Simulation summary

Crystal & System & Method & Remark & Result \\
\hline
low-density amorphous InGaZnO4 (5.24 g/cm³) & In atom (neighbours O at 2.05, 2.06, 2.06 and 2.11 Å; nearest metal Zn at 3.15 Å; 3.94 Å from the defect) at an O vacancy with one H 2.5 Å away (charge 0; as H on metal; the missing O was bonded to 1 In, 1 Ga and 1 Zn; the metals nearest to the vacant site are In at 2.0 Å, Zn at 2.2 Å, In at 2.6 Å, Ga at 3.1 Å and Zn at 3.1 Å) & LAK on r2SCAN geometries & a learned potential made the glass; this form is never the stable one in HSE06 & N_s↑ − N_s↓ in the atom's PAW sphere 0.001 electrons; p-orbital spin population in the atom's PAW sphere -0.001 electrons; net spin of d character in the atom's projector augmented-wave sphere 0.000 electrons \\
dissociation of adsorbed SiCl2CH3 into SiClCH3* and Cl* on Si-terminated Mo5Si3(110) & - & harmonic transition-state theory on rev-vdW-DF2 & this method missed its lab check on barriers & log₁₀ of the forward rate constant k_f (s⁻¹) at 200 °C 10.0; log₁₀ of the forward rate constant k_f (s⁻¹) at 300 °C 10.5; log₁₀ of the forward rate constant k_f (s⁻¹) at 400 °C 10.8; log10 of the reverse reaction rate per site in s⁻¹ at unit coverages and 300 °C 3.4 \\
(0001)-oriented β-Si3N4 with surface concentrations of 6.0 × 10¹⁴ NH2/cm² and 6.0 × 10¹⁴ NH/cm² & C atom (in a molecule with no bond to the surface; bonded to O and Co; one of 6 alike) of intact adsorbed dicobalt hexacarbonyl tert-butylacetylene, coverage 0.67 × 10¹⁴ cm⁻² & r2SCAN ΔSCF on r2SCAN+rVV10 geometries & not checked against measurements; less sure, as electrons probably drifted into a level that the hole pulls down & core-level C 1s binding-energy shift (relative to C bonded to O and Co in gaseous CCTBA, a mean over 6 such atoms) -0.98 eV; final-state (screening) part of the C 1s shift (relative to C bonded to O and Co in gaseous CCTBA, a mean over 6 such atoms) -0.74 eV \\
the reaction ScCp3* → Sc(cyclo[CCHCHCHCH])Cp2* + H* on Al/Sc-terminated Al3Sc(111) precovered with 6.9 H per nm² & 2.03 nm² cell & harmonic transition-state theory on rev-vdW-DF2 & this method missed its lab check on clean surfaces' barriers; the surface itself rearranges; the search may have missed a lower arrangement of the layer; only an estimate, as no saddle converged; may be too fast, as any rise to the separated fragments isn't counted & log₁₀ of the forward rate constant k_f (s⁻¹) at 200 °C 7.6; log₁₀ of the forward rate constant k_f (s⁻¹) at 300 °C 8.5; log₁₀ of the forward rate constant k_f (s⁻¹) at 400 °C 9.1 \\
pristine Cu(111) & surface Cu atom (bonded to 9 Cu, and to I of the adsorbate; level with the adsorbate-free surface's top heavy atom; one of 3 alike) beside intact adsorbed CF3I, coverage 1.14 × 10¹⁴ cm⁻² & RPBE ΔSCF on r2SCAN+rVV10 geometries & its lab check passed, but had no case like this & E_B(Cu 2p3/2) (E_F = 0, calibrated to one experimental line) 932.74 eV; ΔBE(Cu 2p3/2) vs. the substrate peak -0.07 eV \\
C interstitial near the nitrided SiO2/4H-SiC interface on the polar (0001) and (000-1) faces & 0.6 Å into the amorphous SiO2 from interface 2, the C face, (000-1), of 4H-SiC against nitrided SiO2, bonded to 2 C at charge +2, bonded to 1 C + 3 Si at charge -2 & HISS & one site in one model; includes a wider rearrangement of the stack; its rebonding leaves an atom further out short of a bond; the defect moves or rebonds away from this site; not converged with the cell's size; its depth differs with its charge; the same calculation in HSE06 missed its lab check & effective U for charge state +1 3.17 eV; effective U for charge state 0 2.61 eV; effective U for charge state -1 0.54 eV \\
baddeleyite-type HfO2 & magnesium–titanium complex (Mg_Hf–Ti_Hf), charge -2, atom: O with 1 Ti at 1.80 Å, 1 Mg at 2.09 Å and 1 Hf at 2.14 Å, 1.8 Å from the defect & r2SCAN & - & ground-state partial charge on oxygen from Bader analysis -1.20 e; change in O Bader charge relative to the perfect crystal 0.09 e \\
decomposition of CH2C(CH2)N* to CH2CN* + CH2* on the (111) face of NiSi terminated by both nickel and silicon and carrying 2.6 Ni adatoms per square nanometer & periodic surface cell of 1.16 square nanometres & r2SCAN+rVV10//rev-vdW-DF2 & not checked against measurements & reaction energy with each species adsorbed separately 0.15 eV \\
h-La2O3(0001), bare & etch step *LaF + HF(g) → *LaF-F + H (on 1 O) (HF splitting its H-F bond; once the site has reacted with 1 HF), lateral cell size: 1.20 nm² & rev-vdW-DF2//r2SCAN+rVV10 & not checked against measurements & reaction energy from separated reactants to product -1.49 eV; ΔE of the same dissociation, separated reactants to lowest-energy product found, bonding not necessarily as in the equation -1.92 eV \\
α-Al2O3 & technetium atom occupying an aluminum lattice site, charge +1, spin 3/2, about C3 symmetry, nucleus: Al with 6 O at 1.84 to 1.99 Å, 3.56 Å from the atom with the most spin, mean of 3 alike & r2SCAN on HSE06 geometries & the isotropic part lacks core polarization & ²⁷Al Fermi contact coupling A_iso 3.77 MHz; ²⁷Al anisotropic hyperfine constant b (A∥ = a + 2b) 0.72 MHz \\
a-In–Ga–Zn–O with cation ratio In:Ga:Zn = 5:1:3 & H atom (of a hydroxyl; nearest O at 0.990 and 1.67 Å; its O has Ga at 1.87 Å (which has 4 O), In at 2.18 Å (5 O)) at interstitial H (charge +1; as a hydroxyl; nearest metals In at 2.5 Å, Ga at 2.5 Å, Zn at 2.9 Å, In at 2.9 Å and In at 3.1 Å) & r2SCAN & such values missed their lab check, which had only other elements; a learned potential made the glass; includes a lasting rearrangement of the glass & ²H quadrupolar coupling constant (C_Q) 0.220 MHz; EFG tensor asymmetry 0.04 \\
first intermediate in the aqueous cleavage of the Si-O bond of Si(OSiH3)2(O⁻)-OSiH3 (a cluster model of SiO2 in an alkali) by HF with H3O⁺ & 3 further explicit waters, etchant at 1 mol/L, its parts already together, associative path; at this point: adduct & ωB97M-V/SMD//B3LYP-D4 & - & Wiberg bond index (WBI) for the Si-O bond to the departing group 0.52; central Si atomic charge (IAO) 1.89 e; IAO-derived partial atomic charge on the O being displaced -0.98 e; Si-F Wiberg bond order (new bond) 0.46 \\